Relaxed structures from a DFT study of a neutral S atom on As's site in clean GaAs(111)A-2×2

They can include metastable forms and reference structures, such as a clean host or a free molecule. Learned potentials proposed many of the starting structures, and made any amorphous part.

A slab (As59Ga57H9S), relaxed in r2SCAN+rVV10 with the first 33 atoms held:
126
Lattice="13.834 0 0 6.917 11.9806 0 0 0 27.5" pbc="T T F"
H 11.528 0 6
H 1.153 1.997 6
H 8.07 1.997 6
H 4.611 3.994 6
H 8.07 5.99 6
H 14.987 5.99 6
H 11.528 7.987 6
H 8.07 9.984 6
H 14.987 9.984 6
As 4.611 0 7.53
As 11.528 0 7.53
As 1.153 1.997 7.53
As 8.07 1.997 7.53
As 4.611 3.994 7.53
As 11.528 3.994 7.53
As 8.07 5.99 7.53
As 14.987 5.99 7.53
As 4.611 7.987 7.53
As 11.528 7.987 7.53
As 8.07 9.984 7.53
As 14.987 9.984 7.53
Ga 0 0 8.345
Ga 6.917 0 8.345
Ga 3.458 1.997 8.345
Ga 10.375 1.997 8.345
Ga 6.917 3.994 8.345
Ga 13.834 3.994 8.345
Ga 3.459 5.99 8.345
Ga 10.376 5.99 8.345
Ga 6.917 7.987 8.345
Ga 13.834 7.987 8.345
Ga 10.376 9.984 8.345
Ga 17.293 9.984 8.345
As 6.968 -0.001 10.791
As 13.833 0.001 10.775
As 3.431 2.04 10.792
As 10.351 1.952 10.792
As 6.916 3.995 10.774
As 13.883 3.993 10.792
As 17.266 5.947 10.792
As 10.351 6.035 10.791
As 6.968 7.988 10.791
As 13.833 7.988 10.775
As 10.351 9.941 10.793
As 17.267 10.027 10.792
Ga 2.327 0 11.573
Ga 5.752 1.976 11.566
Ga 12.67 2.016 11.575
Ga 9.246 3.993 11.567
Ga 5.752 6.011 11.569
Ga 12.67 5.971 11.572
Ga 16.161 7.987 11.573
Ga 5.754 9.964 11.571
Ga 12.67 10.004 11.575
Ga 9.223 -0.001 11.7
Ga 2.305 3.993 11.701
Ga 9.223 7.988 11.7
As 2.303 0 14.03
As 5.76 1.994 14.021
As 12.679 1.999 14.033
As 9.224 3.994 14.022
As 5.761 5.995 14.026
As 12.679 5.99 14.028
As 16.137 7.987 14.03
As 5.763 9.983 14.027
As 12.681 9.986 14.033
As 16.136 3.993 14.116
As 9.224 7.99 14.115
As 16.142 11.977 14.115
Ga 8.062 2.006 14.848
Ga 4.608 0.001 14.867
Ga 1.145 1.985 14.873
Ga 4.624 3.993 14.851
Ga 11.527 3.996 14.868
Ga 8.064 5.98 14.852
Ga 14.977 6.001 14.869
Ga 11.543 7.987 14.869
Ga 18.441 7.991 14.866
Ga 8.061 9.994 14.87
Ga 14.981 9.972 14.873
Ga 18.46 11.978 14.869
As 4.602 0.002 17.321
As 8.077 1.984 17.294
As 14.985 1.998 17.317
As 4.596 3.993 17.295
As 11.523 4 17.323
As 8.085 6.005 17.299
As 14.977 5.99 17.312
As 11.531 7.992 17.308
As 18.436 7.997 17.32
As 8.071 9.989 17.313
As 14.995 9.981 17.317
As 18.449 11.974 17.309
Ga 6.922 3.991 17.992
Ga 13.837 7.985 18.119
Ga 6.92 11.977 18.122
Ga 3.449 2.004 18.174
Ga 10.376 1.983 18.155
Ga 13.836 3.993 18.18
Ga 10.38 6.008 18.18
Ga 17.278 5.987 18.15
Ga 6.919 7.992 18.153
Ga 10.37 9.973 18.176
Ga 17.29 9.998 18.198
Ga 13.837 11.976 18.155
S 6.904 3.989 20.402
Ga 9.429 4.001 20.523
Ga 2.487 0.027 20.636
As 7.215 0.033 20.645
As 10.185 1.738 20.638
Ga 5.642 1.825 20.646
As 3.309 5.703 20.636
Ga 5.642 6.155 20.642
As 7.215 7.948 20.644
As 13.835 7.984 20.604
Ga 16.32 7.971 20.641
As 6.917 11.973 20.608
Ga 12.554 2.13 20.721
As 3.309 2.296 20.666
As 14.066 3.988 20.668
Ga 12.555 5.849 20.721
As 10.186 6.265 20.671
Ga 5.686 9.813 20.716
As 10.245 9.763 20.659
Ga 12.604 10.149 20.714
As 17.16 10.216 20.691

A slab (As59Ga57H9S, net moment 1 μB), relaxed in r2SCAN+rVV10 with the first 33 atoms held:
126
Lattice="13.834 0 0 6.917 11.9806 0 0 0 27.5" pbc="T T F"
H 11.528 0 6
H 1.153 1.997 6
H 8.07 1.997 6
H 4.611 3.994 6
H 8.07 5.99 6
H 14.987 5.99 6
H 11.528 7.987 6
H 8.07 9.984 6
H 14.987 9.984 6
As 4.611 0 7.53
As 11.528 0 7.53
As 1.153 1.997 7.53
As 8.07 1.997 7.53
As 4.611 3.994 7.53
As 11.528 3.994 7.53
As 8.07 5.99 7.53
As 14.987 5.99 7.53
As 4.611 7.987 7.53
As 11.528 7.987 7.53
As 8.07 9.984 7.53
As 14.987 9.984 7.53
Ga 0 0 8.345
Ga 6.917 0 8.345
Ga 3.458 1.997 8.345
Ga 10.375 1.997 8.345
Ga 6.917 3.994 8.345
Ga 13.834 3.994 8.345
Ga 3.459 5.99 8.345
Ga 10.376 5.99 8.345
Ga 6.917 7.987 8.345
Ga 13.834 7.987 8.345
Ga 10.376 9.984 8.345
Ga 17.293 9.984 8.345
As 0 0 10.774
As 6.967 0 10.793
As 3.432 2.041 10.791
As 10.35 1.954 10.793
As 6.916 3.995 10.773
As 13.885 3.995 10.793
As 3.433 5.947 10.792
As 10.35 6.035 10.791
As 6.968 7.988 10.792
As 13.834 7.987 10.774
As 10.349 9.94 10.793
As 17.268 10.025 10.791
Ga 2.328 0.001 11.57
Ga 5.751 1.979 11.569
Ga 12.671 2.016 11.571
Ga 9.245 3.996 11.569
Ga 5.753 6.01 11.57
Ga 12.669 5.971 11.57
Ga 16.162 7.986 11.573
Ga 5.754 9.964 11.573
Ga 12.669 10.002 11.571
Ga 2.307 3.994 11.705
Ga 9.222 7.986 11.704
Ga 16.141 11.978 11.697
As 2.306 0.001 14.026
As 5.76 1.999 14.026
As 12.683 1.997 14.028
As 9.223 3.998 14.026
As 5.762 5.994 14.027
As 12.68 5.99 14.026
As 16.142 7.983 14.028
As 5.766 9.98 14.028
As 12.68 9.982 14.028
As 2.307 3.996 14.121
As 9.22 7.987 14.121
As 16.143 11.975 14.111
Ga 8.065 2.005 14.842
Ga 4.611 -0.001 14.859
Ga 1.15 1.986 14.867
Ga 4.627 3.999 14.87
Ga 11.529 3.993 14.859
Ga 8.058 5.979 14.87
Ga 14.976 6.002 14.873
Ga 4.611 7.988 14.873
Ga 11.539 7.984 14.867
Ga 8.065 9.999 14.873
Ga 14.981 9.967 14.862
Ga 18.463 11.977 14.862
As 8.077 1.985 17.283
As 14.985 1.999 17.311
As 4.598 4.015 17.319
As 11.531 3.994 17.311
As 8.058 6.012 17.319
As 15.003 5.988 17.312
As 11.527 7.989 17.311
As 18.443 7.991 17.321
As 8.064 9.968 17.312
As 14.99 9.972 17.304
As 11.526 11.979 17.311
As 18.454 11.971 17.304
Ga 6.919 3.99 18.033
Ga 10.378 1.979 18.141
Ga 13.834 7.973 18.113
Ga 6.929 11.973 18.113
Ga 13.848 11.97 18.141
Ga 3.459 2.01 18.152
Ga 13.846 4.002 18.17
Ga 10.364 5.997 18.152
Ga 17.302 6.012 18.229
Ga 6.894 7.99 18.229
Ga 10.362 9.977 18.17
Ga 17.289 9.989 18.177
S 6.963 3.913 20.424
As 0.006 0.006 20.61
As 10.214 1.701 20.631
Ga 5.715 1.805 20.634
As 3.368 2.283 20.645
Ga 9.412 3.94 20.635
As 10.172 6.211 20.645
As 13.826 7.985 20.61
As 14.172 11.973 20.631
Ga 2.499 0.029 20.714
Ga 12.581 2.145 20.704
As 14.096 3.998 20.66
As 3.323 5.723 20.671
Ga 12.559 5.837 20.714
As 7.216 7.971 20.671
Ga 16.333 7.95 20.714
Ga 5.699 9.798 20.714
As 10.241 9.759 20.66
Ga 12.603 10.144 20.704
As 17.164 10.206 20.658
Ga 5.673 6.148 21.311

A slab (As59Ga57H9S, net moment 1 μB), relaxed in r2SCAN+rVV10 with the first 33 atoms held:
126
Lattice="13.834 0 0 6.917 11.9806 0 0 0 27.5" pbc="T T F"
H 11.528 0 6
H 1.153 1.997 6
H 8.07 1.997 6
H 4.611 3.994 6
H 8.07 5.99 6
H 14.987 5.99 6
H 11.528 7.987 6
H 8.07 9.984 6
H 14.987 9.984 6
As 4.611 0 7.53
As 11.528 0 7.53
As 1.153 1.997 7.53
As 8.07 1.997 7.53
As 4.611 3.994 7.53
As 11.528 3.994 7.53
As 8.07 5.99 7.53
As 14.987 5.99 7.53
As 4.611 7.987 7.53
As 11.528 7.987 7.53
As 8.07 9.984 7.53
As 14.987 9.984 7.53
Ga 0 0 8.345
Ga 6.917 0 8.345
Ga 3.458 1.997 8.345
Ga 10.375 1.997 8.345
Ga 6.917 3.994 8.345
Ga 13.834 3.994 8.345
Ga 3.459 5.99 8.345
Ga 10.376 5.99 8.345
Ga 6.917 7.987 8.345
Ga 13.834 7.987 8.345
Ga 10.376 9.984 8.345
Ga 17.293 9.984 8.345
As 0 0 10.774
As 6.968 0 10.792
As 3.431 2.04 10.791
As 10.351 1.953 10.792
As 6.916 3.994 10.773
As 13.884 3.994 10.792
As 3.432 5.946 10.792
As 10.35 6.035 10.791
As 6.967 7.988 10.793
As 13.835 7.989 10.773
As 10.35 9.941 10.793
As 17.268 10.027 10.791
Ga 2.327 0 11.575
Ga 5.751 1.977 11.567
Ga 12.671 2.015 11.572
Ga 9.245 3.994 11.567
Ga 5.752 6.01 11.572
Ga 12.672 5.974 11.567
Ga 16.163 7.986 11.571
Ga 5.753 9.966 11.574
Ga 12.67 10.003 11.572
Ga 9.224 -0.001 11.7
Ga 2.305 3.992 11.704
Ga 9.223 7.987 11.702
As 2.305 0 14.033
As 5.757 1.996 14.021
As 12.682 1.997 14.03
As 9.225 3.994 14.023
As 5.762 5.992 14.029
As 12.687 5.996 14.02
As 16.143 7.986 14.026
As 5.765 9.985 14.031
As 12.681 9.985 14.029
As 16.136 3.992 14.119
As 9.222 7.988 14.116
As 16.141 11.979 14.115
Ga 8.057 2.007 14.848
Ga 11.534 4.002 14.847
Ga 11.543 0 14.87
Ga 1.145 1.984 14.878
Ga 4.622 3.993 14.864
Ga 8.064 5.978 14.859
Ga 14.983 6.003 14.873
Ga 4.612 7.989 14.868
Ga 11.541 7.986 14.865
Ga 8.064 9.995 14.874
Ga 14.983 9.969 14.863
Ga 11.528 11.979 14.866
As 4.611 -0.001 17.318
As 8.054 1.99 17.29
As 14.981 1.998 17.322
As 4.599 3.992 17.307
As 11.548 4.025 17.296
As 8.067 5.99 17.303
As 14.979 5.974 17.312
As 4.612 7.989 17.319
As 11.53 7.993 17.308
As 8.063 9.991 17.315
As 14.991 9.977 17.305
As 18.453 11.971 17.319
Ga 10.383 2.016 18.034
Ga 6.907 3.991 18.09
Ga 13.841 7.978 18.109
Ga 13.835 0.012 18.154
Ga 3.448 1.999 18.177
Ga 13.836 3.976 18.22
Ga 10.368 6.008 18.161
Ga 17.281 5.986 18.166
Ga 6.929 7.988 18.169
Ga 10.366 9.976 18.171
Ga 17.285 9.987 18.185
Ga 13.845 11.967 18.166
S 10.317 1.993 20.39
As 6.887 3.948 20.594
Ga 9.336 4.025 20.629
As 13.844 7.987 20.606
As 14.151 11.967 20.65
As 20.717 11.974 20.627
Ga 5.658 1.774 20.702
As 3.31 2.214 20.664
As 14.109 3.973 20.669
As 3.319 5.735 20.653
Ga 12.634 5.823 20.718
Ga 5.682 6.142 20.706
As 10.262 6.218 20.661
As 7.23 7.961 20.653
Ga 16.33 7.987 20.717
As 10.251 9.728 20.655
Ga 5.71 9.808 20.725
Ga 12.61 10.136 20.707
As 17.182 10.224 20.669
Ga 9.357 11.953 20.721
Ga 12.586 2.138 21.308

A slab (As59Ga57H9S), relaxed in r2SCAN+rVV10 with the first 33 atoms held:
126
Lattice="13.834 0 0 6.917 11.9806 0 0 0 27.5" pbc="T T F"
H 11.528 0 6
H 1.153 1.997 6
H 8.07 1.997 6
H 4.611 3.994 6
H 8.07 5.99 6
H 14.987 5.99 6
H 11.528 7.987 6
H 8.07 9.984 6
H 14.987 9.984 6
As 4.611 0 7.53
As 11.528 0 7.53
As 1.153 1.997 7.53
As 8.07 1.997 7.53
As 4.611 3.994 7.53
As 11.528 3.994 7.53
As 8.07 5.99 7.53
As 14.987 5.99 7.53
As 4.611 7.987 7.53
As 11.528 7.987 7.53
As 8.07 9.984 7.53
As 14.987 9.984 7.53
Ga 0 0 8.345
Ga 6.917 0 8.345
Ga 3.458 1.997 8.345
Ga 10.375 1.997 8.345
Ga 6.917 3.994 8.345
Ga 13.834 3.994 8.345
Ga 3.459 5.99 8.345
Ga 10.376 5.99 8.345
Ga 6.917 7.987 8.345
Ga 13.834 7.987 8.345
Ga 10.376 9.984 8.345
Ga 17.293 9.984 8.345
As 6.967 -0.001 10.789
As 13.831 0.005 10.779
As 3.433 2.041 10.79
As 10.35 1.951 10.792
As 6.92 3.995 10.779
As 13.886 3.993 10.792
As 3.434 5.947 10.789
As 10.349 6.037 10.793
As 6.967 7.987 10.789
As 13.831 7.985 10.779
As 10.351 9.941 10.789
As 17.266 10.028 10.79
Ga 2.329 0 11.569
Ga 5.753 1.976 11.569
Ga 12.666 2.024 11.576
Ga 9.254 3.993 11.572
Ga 5.753 6.01 11.572
Ga 12.666 5.963 11.572
Ga 16.163 7.986 11.569
Ga 5.752 9.964 11.569
Ga 12.669 10.004 11.572
Ga 2.309 3.994 11.699
Ga 9.22 7.991 11.698
Ga 16.137 11.978 11.699
As 5.757 1.998 14.023
As 12.683 1.994 14.047
As 9.216 3.996 14.041
As 5.757 5.994 14.028
As 12.683 5.998 14.041
As 16.143 7.994 14.023
As 5.764 9.98 14.023
As 12.681 9.992 14.028
As 9.227 11.979 14.023
As 2.309 3.996 14.111
As 9.219 7.994 14.11
As 16.136 11.979 14.111
Ga 11.526 3.998 14.839
Ga 4.61 0.004 14.88
Ga 1.16 1.984 14.859
Ga 8.053 2.001 14.857
Ga 4.626 3.994 14.873
Ga 8.055 5.991 14.859
Ga 14.992 6.007 14.857
Ga 11.536 8 14.859
Ga 18.443 7.99 14.879
Ga 8.06 10.001 14.871
Ga 14.979 9.971 14.873
Ga 18.453 11.968 14.859
As 4.611 0.005 17.331
As 1.146 1.982 17.292
As 8.062 2.022 17.293
As 4.602 3.986 17.31
S 11.523 4.004 17.289
As 8.075 5.97 17.292
As 14.968 6.009 17.293
As 11.542 7.972 17.292
As 18.442 7.99 17.331
As 8.07 9.983 17.31
As 14.997 9.989 17.309
As 18.462 11.978 17.293
Ga 10.355 1.962 18.139
Ga 6.904 3.992 18.127
Ga 13.874 3.994 18.139
Ga 13.841 7.997 18.127
Ga 6.926 11.964 18.127
Ga 6.936 0.006 18.178
Ga 3.452 2.002 18.204
Ga 10.362 6.012 18.166
Ga 17.277 5.977 18.176
Ga 6.935 7.984 18.176
Ga 10.37 9.966 18.175
Ga 17.291 9.992 18.203
As 13.834 0.004 20.609
As 10.237 1.788 20.594
As 6.897 4.009 20.609
Ga 9.363 4.015 20.638
As 14.088 4.012 20.594
Ga 12.596 5.881 20.628
As 10.234 6.238 20.621
As 13.833 8.015 20.608
Ga 2.483 0.017 20.67
As 7.198 0.021 20.657
Ga 5.661 1.856 20.663
Ga 12.601 2.141 20.673
As 3.303 2.262 20.68
As 17.138 5.759 20.657
Ga 5.663 6.165 20.707
As 7.198 8 20.655
Ga 16.316 8.008 20.673
As 10.227 9.749 20.655
Ga 19.498 9.84 20.662
Ga 12.584 10.162 20.705
As 17.143 10.252 20.68

A slab (As59Ga57H9S), relaxed in r2SCAN+rVV10 with the first 33 atoms held:
126
Lattice="13.834 0 0 6.917 11.9806 0 0 0 27.5" pbc="T T F"
H 11.528 0 6
H 1.153 1.997 6
H 8.07 1.997 6
H 4.611 3.994 6
H 8.07 5.99 6
H 14.987 5.99 6
H 11.528 7.987 6
H 8.07 9.984 6
H 14.987 9.984 6
As 4.611 0 7.53
As 11.528 0 7.53
As 1.153 1.997 7.53
As 8.07 1.997 7.53
As 4.611 3.994 7.53
As 11.528 3.994 7.53
As 8.07 5.99 7.53
As 14.987 5.99 7.53
As 4.611 7.987 7.53
As 11.528 7.987 7.53
As 8.07 9.984 7.53
As 14.987 9.984 7.53
Ga 0 0 8.345
Ga 6.917 0 8.345
Ga 3.458 1.997 8.345
Ga 10.375 1.997 8.345
Ga 6.917 3.994 8.345
Ga 13.834 3.994 8.345
Ga 3.459 5.99 8.345
Ga 10.376 5.99 8.345
Ga 6.917 7.987 8.345
Ga 13.834 7.987 8.345
Ga 10.376 9.984 8.345
Ga 17.293 9.984 8.345
As 0 0.001 10.773
As 10.354 1.946 10.806
As 3.429 2.043 10.79
As 6.908 3.996 10.787
As 13.888 3.994 10.788
As 17.266 5.947 10.789
As 10.35 6.043 10.807
As 6.963 7.992 10.788
As 13.834 7.99 10.773
As 10.351 9.942 10.788
As 17.266 10.029 10.789
As 13.88 11.976 10.788
Ga 9.246 3.993 11.541
Ga 2.328 0 11.575
Ga 5.747 1.969 11.566
Ga 12.68 2.017 11.571
Ga 5.748 6.02 11.57
Ga 12.678 5.971 11.567
Ga 16.162 7.987 11.575
Ga 12.667 10 11.578
Ga 19.584 9.969 11.575
Ga 2.308 3.996 11.705
Ga 9.213 7.999 11.699
Ga 16.131 11.973 11.699
As 2.304 0.004 14.026
As 5.764 2.02 14.016
As 12.66 1.997 14.022
S 9.22 3.997 14.015
As 5.766 5.978 14.02
As 12.659 6.001 14.017
As 16.139 7.992 14.026
As 5.763 9.984 14.026
As 12.681 9.995 14.029
As 9.234 0.019 14.107
As 16.13 3.999 14.114
As 9.232 7.979 14.107
Ga 4.613 0.01 14.882
Ga 8.045 1.994 14.886
Ga 14.974 1.991 14.883
Ga 4.61 3.998 14.888
Ga 11.551 4 14.885
Ga 8.051 5.999 14.889
Ga 14.971 6.006 14.881
Ga 4.614 7.989 14.883
Ga 11.544 8.001 14.888
Ga 8.06 9.994 14.883
Ga 14.98 9.983 14.883
Ga 18.462 11.974 14.889
As 4.607 0.01 17.323
As 1.155 1.995 17.312
As 8.076 2.028 17.309
As 4.601 3.99 17.315
As 11.5 3.997 17.319
As 8.087 5.973 17.311
As 14.976 6.005 17.312
As 11.529 7.99 17.316
As 18.441 7.986 17.325
As 8.069 9.991 17.314
As 14.998 9.989 17.312
As 18.447 11.969 17.317
Ga 6.902 3.998 18.129
Ga 13.837 7.996 18.126
Ga 6.921 11.979 18.128
Ga 6.926 0.008 18.153
Ga 3.453 1.999 18.198
Ga 10.373 1.978 18.174
Ga 13.838 3.998 18.15
Ga 10.381 6.005 18.199
Ga 17.278 5.984 18.174
Ga 6.925 7.99 18.159
Ga 10.37 9.983 18.176
Ga 17.293 9.98 18.199
As 7.198 0.031 20.63
As 13.825 0.017 20.61
As 10.219 1.769 20.646
As 6.904 4.015 20.607
As 14.098 4.016 20.627
As 7.198 8.001 20.637
As 13.825 8.012 20.609
Ga 2.472 0.022 20.672
Ga 5.662 1.865 20.673
Ga 12.582 2.165 20.701
As 3.304 2.265 20.672
Ga 9.386 4.015 20.665
As 17.135 5.763 20.651
Ga 12.581 5.867 20.674
Ga 5.661 6.165 20.703
As 10.22 6.259 20.668
Ga 16.306 8.009 20.674
As 10.225 9.76 20.652
Ga 19.505 9.848 20.672
Ga 12.586 10.164 20.701
As 17.146 10.248 20.672

A slab (As59Ga57H9S), relaxed in r2SCAN+rVV10 with the first 33 atoms held:
126
Lattice="13.834 0 0 6.917 11.9806 0 0 0 27.5" pbc="T T F"
H 11.528 0 6
H 1.153 1.997 6
H 8.07 1.997 6
H 4.611 3.994 6
H 8.07 5.99 6
H 14.987 5.99 6
H 11.528 7.987 6
H 8.07 9.984 6
H 14.987 9.984 6
As 4.611 0 7.53
As 11.528 0 7.53
As 1.153 1.997 7.53
As 8.07 1.997 7.53
As 4.611 3.994 7.53
As 11.528 3.994 7.53
As 8.07 5.99 7.53
As 14.987 5.99 7.53
As 4.611 7.987 7.53
As 11.528 7.987 7.53
As 8.07 9.984 7.53
As 14.987 9.984 7.53
Ga 0 0 8.345
Ga 6.917 0 8.345
Ga 3.458 1.997 8.345
Ga 10.375 1.997 8.345
Ga 6.917 3.994 8.345
Ga 13.834 3.994 8.345
Ga 3.459 5.99 8.345
Ga 10.376 5.99 8.345
Ga 6.917 7.987 8.345
Ga 13.834 7.987 8.345
Ga 10.376 9.984 8.345
Ga 17.293 9.984 8.345
As 0.003 0.001 10.771
As 6.958 0 10.804
As 3.429 2.043 10.788
As 10.355 1.961 10.804
As 6.914 3.999 10.771
As 13.885 3.995 10.787
As 3.435 5.945 10.787
As 10.35 6.038 10.788
As 6.968 7.985 10.787
As 13.831 7.985 10.771
As 10.349 9.94 10.787
As 17.27 10.022 10.805
Ga 2.332 0 11.574
Ga 5.747 1.987 11.566
Ga 12.681 2.016 11.569
Ga 9.24 4.003 11.566
Ga 5.752 6.012 11.578
Ga 12.668 5.968 11.574
Ga 16.157 7.978 11.566
Ga 5.764 9.965 11.566
Ga 12.665 9.993 11.569
Ga 9.222 0.001 11.682
Ga 16.139 3.995 11.701
Ga 9.222 7.989 11.701
As 2.3 0.003 14.023
As 5.764 1.98 14.015
As 12.662 2.008 14.018
As 9.237 3.985 14.015
As 5.765 5.99 14.027
As 12.682 5.998 14.023
As 16.154 8.003 14.014
As 12.681 10.006 14.018
As 19.578 9.98 14.015
S 9.22 0.004 14.092
As 16.138 3.997 14.109
As 9.221 7.991 14.109
Ga 4.596 0.004 14.887
Ga 11.566 0.003 14.881
Ga 8.049 2.034 14.877
Ga 14.975 1.985 14.879
Ga 4.628 3.992 14.88
Ga 11.533 4.009 14.887
Ga 8.064 5.975 14.879
Ga 14.979 6.012 14.878
Ga 4.615 7.982 14.887
Ga 11.545 7.992 14.879
Ga 8.055 10.002 14.878
Ga 14.966 9.952 14.881
As 4.602 0.003 17.326
As 1.156 2 17.307
As 8.079 1.981 17.3
As 4.607 3.982 17.307
As 11.531 4.003 17.326
As 8.082 5.988 17.307
As 14.987 6 17.308
As 4.614 7.984 17.326
As 11.524 7.986 17.307
As 8.061 9.988 17.308
As 15.008 10.008 17.301
As 18.415 11.974 17.302
Ga 13.829 0 18.096
Ga 6.92 3.988 18.093
Ga 13.837 7.992 18.095
Ga 6.913 0.003 18.172
Ga 3.453 1.997 18.197
Ga 10.375 2.002 18.172
Ga 13.847 4 18.171
Ga 3.454 5.979 18.171
Ga 10.377 5.995 18.197
Ga 6.93 7.986 18.172
Ga 10.363 9.976 18.171
Ga 17.3 9.97 18.201
As 7.193 0.02 20.642
As 13.818 0.019 20.577
As 10.224 1.769 20.642
As 6.912 4.005 20.575
As 14.112 4.017 20.647
As 17.141 5.76 20.646
As 7.194 8.005 20.646
As 13.828 8.012 20.576
As 10.219 9.756 20.647
Ga 2.466 0.02 20.661
Ga 5.663 1.864 20.658
Ga 12.586 2.172 20.698
As 3.304 2.262 20.669
Ga 9.391 4.016 20.663
Ga 12.586 5.863 20.656
Ga 5.67 6.158 20.694
As 10.225 6.258 20.67
Ga 16.307 8.006 20.663
Ga 19.5 9.85 20.657
Ga 12.581 10.156 20.698
As 17.141 10.249 20.667

A slab (As59Ga57H9S, net moment 1 μB), relaxed in r2SCAN+rVV10 with the first 33 atoms held:
126
Lattice="13.834 0 0 6.917 11.9806 0 0 0 27.5" pbc="T T F"
H 11.528 0 6
H 1.153 1.997 6
H 8.07 1.997 6
H 4.611 3.994 6
H 8.07 5.99 6
H 14.987 5.99 6
H 11.528 7.987 6
H 8.07 9.984 6
H 14.987 9.984 6
As 4.611 0 7.53
As 11.528 0 7.53
As 1.153 1.997 7.53
As 8.07 1.997 7.53
As 4.611 3.994 7.53
As 11.528 3.994 7.53
As 8.07 5.99 7.53
As 14.987 5.99 7.53
As 4.611 7.987 7.53
As 11.528 7.987 7.53
As 8.07 9.984 7.53
As 14.987 9.984 7.53
Ga 0 0 8.345
Ga 6.917 0 8.345
Ga 3.458 1.997 8.345
Ga 10.375 1.997 8.345
Ga 6.917 3.994 8.345
Ga 13.834 3.994 8.345
Ga 3.459 5.99 8.345
Ga 10.376 5.99 8.345
Ga 6.917 7.987 8.345
Ga 13.834 7.987 8.345
Ga 10.376 9.984 8.345
Ga 17.293 9.984 8.345
As 0.002 -0.001 10.772
As 3.439 2.039 10.795
As 10.352 1.952 10.793
As 6.917 3.994 10.775
As 13.885 3.994 10.79
As 17.266 5.947 10.79
As 10.349 6.028 10.795
As 6.968 7.989 10.79
As 13.834 7.985 10.772
As 10.35 9.939 10.79
As 17.265 10.032 10.795
As 13.885 11.979 10.793
Ga 2.329 -0.001 11.571
Ga 5.761 1.976 11.574
Ga 12.674 2.015 11.568
Ga 9.242 3.986 11.574
Ga 5.752 6.012 11.566
Ga 12.67 5.97 11.571
Ga 16.162 7.988 11.57
Ga 5.752 9.965 11.57
Ga 12.669 9.999 11.568
Ga 9.219 0.007 11.71
Ga 2.306 3.991 11.699
Ga 9.224 7.985 11.699
As 5.759 1.993 14.041
As 12.687 1.995 14.022
As 9.229 3.996 14.041
As 5.762 5.994 14.019
As 12.685 5.99 14.026
As 16.143 7.982 14.024
As 5.767 9.978 14.024
As 12.68 9.978 14.022
As 9.221 11.978 14.026
As 16.135 3.992 14.112
As 9.226 7.99 14.112
As 16.142 11.977 14.136
Ga 8.063 2.009 14.849
Ga 1.15 1.982 14.873
Ga 4.619 4 14.853
Ga 11.542 3.99 14.86
Ga 8.061 5.987 14.853
Ga 14.982 6.001 14.874
Ga 4.612 7.987 14.869
Ga 11.543 7.982 14.874
Ga 8.063 9.993 14.873
Ga 14.976 9.96 14.862
Ga 11.524 11.967 14.86
Ga 18.471 11.978 14.862
As 4.609 0.007 17.306
S 8.066 2.004 17.27
As 14.974 1.993 17.313
As 4.616 3.977 17.288
As 11.524 3.999 17.306
As 8.082 5.978 17.288
As 14.993 5.985 17.309
As 4.616 7.979 17.317
As 11.539 7.996 17.313
As 8.072 9.976 17.309
As 14.995 9.992 17.299
As 18.434 11.977 17.298
Ga 6.909 4.007 18.09
Ga 13.842 7.994 18.129
Ga 20.741 11.977 18.128
Ga 3.442 2.003 18.166
Ga 10.405 1.999 18.167
Ga 13.837 3.988 18.19
Ga 3.467 5.975 18.174
Ga 10.379 6.007 18.166
Ga 6.926 7.972 18.174
Ga 10.379 9.978 18.19
Ga 17.293 9.984 18.172
Ga 13.817 11.957 18.167
As 7.233 0.005 20.614
As 10.214 1.726 20.614
Ga 12.592 2.117 20.63
As 3.323 2.226 20.646
As 6.935 3.963 20.557
As 10.245 6.222 20.646
As 13.85 7.973 20.619
Ga 12.622 10.121 20.633
As 6.922 11.96 20.619
Ga 5.681 1.821 20.674
Ga 9.417 3.978 20.674
As 14.115 3.966 20.665
As 3.329 5.717 20.651
Ga 12.609 5.821 20.703
Ga 5.687 6.124 20.65
As 7.218 7.962 20.65
Ga 16.332 7.958 20.704
As 10.259 9.726 20.665
Ga 5.693 9.803 20.704
As 17.165 10.205 20.651
Ga 9.406 11.958 20.703
